Simulation summary

| Formula | System | Theory | Remark | ΔETS vs. DB⁰ + H2(g) [eV] |
|---|---|---|---|---|
| N DB with two Si back bonds and one Ga back bond near the Si3N4/Al0.25Ga0.75N interfaces on the polar faces | 1.1 Å into the amorphous Si3N4 from interface 1, the metal face, (0001), of Al0.25Ga0.75N against Si3N4, total charge 0, reaction: N• + H2 → N-H + H | RPBE | one path at one site in one model; the released atom ends up bonded, not free; more than one step, with one saddle converged; not checked against measurements | 2.39 |